Simulation summary

| crystal | space group | method | remark | mixing energy relative to Ba<sub>2</sub>F<sub>2</sub>BrI and Ba<sub>2</sub>F<sub>2</sub>ClI in the P4mm structure [meV atom⁻¹] |
|---|---|---|---|---|
| Ba4F4BrClI2 | I4mm | HSEsol | doubtful: it includes the strain energy of another functional's geometry | 1.085 |